ErCu₄Ag (space group F-43m), (111)-oriented surface by r2SCAN meta-GGA -> adsorption energy of whole CH4 in r2SCAN -0.20 eV